monoclinic Mo4V2TiZrN8 (C2/m, monoclinic) | r2SCAN+SOC (remark: doubtful: it includes the strain energy of another functional's geometry) | ZrVMo2N4–TiVMo2N4 mixing energy (P2/m endmembers as reference) 6.258 meV/atom